First-principles data

α-cristobalite SiO2(101) surface with a single-silanol density of 4.9 nm⁻², reaction O-H* + Sb(NMe2)3 → O-Sb(NMe2)2* + HNMe2 (first ligand exchange), 1.63 nm² simulation cell | r2SCAN+rVV10 | net charge of the reacting O atom from Bader analysis of the transition state: -1.54 e | net charge of the reacting H atom from Bader analysis of the transition state: 0.58 e | net charge of the reacting Sb atom from Bader analysis of the transition state: 1.61 e | net charge of the reacting N atom from Bader analysis of the transition state: -1.21 e